GGA-PBEsol predicts that a (110) slab of B2 cobalt monosilicide (7.8-Å-thick slab) has a mean density of states in a window of roughly ±0.2 eV centred on EF of 0.678 states/eV per atom, a spin polarization around the Fermi energy of 1.62 % and a maximum site-projected spin moment of 0.255 μ_B.
GGA-PBEsol predicts that a neutral In vacancy in Al1 Ga1 In1 Sb3 [Imm2, No. 44] (30-atom host supercell) has a theoretical energy separation between the highest filled and lowest empty states of 0.000 eV and a theoretical largest Eg near the Fermi energy of 0.214 eV.
MACE-MPA-0 (machine-learned potential) gives a neutral O vacancy (site 1 of 2) in anhydrite (calcium sulfate) [Cmcm, No. 63] (pure-element reservoirs, 48-atom supercell) a defect formation enthalpy ΔHf of 3.08 eV.
GGA-PBE predicts that a (100) slab of Co1 Fe1 [C2/m, No. 12] (12.7-Å-thick slab) has a magnetic moment of 2.26 μ_B/atom.
PET-OMat-S (machine-learned potential) predicts that Al1 In1 S3 [R3c, No. 161] has an average volume per atom of 19.9 A^3/atom.
GGA-PBEsol predicts that Cd1 Ga1 In1 S4 [Ama2, No. 40] has an E_form of -0.64 eV per atom.
HSE06@PBE predicts that a (010) slab of Al1 As3 Ga1 In1 [Imm2, No. 44] (6.2-Å-thick slab) has a theoretical VBM–CBM gap of 0.77 eV.
PBE+D3 predicts that In substituting for Sr in cubic SrF2 [Fm-3m] (1 in 8) (remark: doubtful: it includes the strain energy of another functional's geometry) has a substitution energy of 5.98 eV.
LDA gives the (110) surface of Nb2TaCN2 [I4mm] (4.4 Å film) (remark: doubtful: it includes the strain energy of another functional's geometry) a surface formation energy of 1.62 J m⁻².
SevenNet-0 (machine-learned potential) gives a (100) slab of Al1 Cu3 In2 O6 [C2/m, No. 12] (21.1-Å-thick slab) a surface formation energy of 1.51 J m⁻².
r²SCAN gives a sheet of 1T-PtSe2 [P-3m1] (1 layer) an electron affinity of 4.40 eV.
r2SCAN+rVV10 gives a sheet of 1T-VTe2 [P-3m1] (3 layers) a mean density of states in a window of roughly ±0.2 eV centred on EF of 0.579 states/eV per atom, a spin polarization around the Fermi energy of 71.82 % and a maximum site-projected spin moment of 1.529 μ_B.
GGA-PBE gives a slab cut parallel to the (100) plane of TiSi (titanium monosilicide) (approximately 10 Å thick) a mean density of states in a window of roughly ±0.2 eV centred on EF of 0.608 states/eV per atom.
HSE03 predicts that a nanosheet of 3R-tungsten disulfide (1-layer slab) has an electron affinity of 3.72 eV.
GGA-PBEsol predicts that a (101) slab of Ge2 Th3 [P4/mbm, No. 127] (5.5-Å-thick slab) has a surface formation energy of 1.63 J m⁻².
SevenNet-0 (machine-learned potential) gives a (110) slab of Si (silicon) (5.8-Å-thick slab passivated with hydrogen) an E_surf with the bulk solid and H₂ molecules as reference states of -0.024 J m⁻².